Simulation summary

r2SCAN+D4 gives trigonal Zr2Ir2BiSb in P3m1 a rise of pressure for each kelvin at fixed volume and 300 K by r2SCAN of 3.11 MPa/K.